When H_i in a-InGaZnO₄ (quench rate 270 K/ps) (Zn–H–Ga bridge in charge state 0, Zn–H 1.83 Å, H–Ga 2.04 Å, min. H···O separation 2.30 Å) is calculated with r²SCAN (remark: a learned potential made the glass), the Bader charge of H is -0.13 e.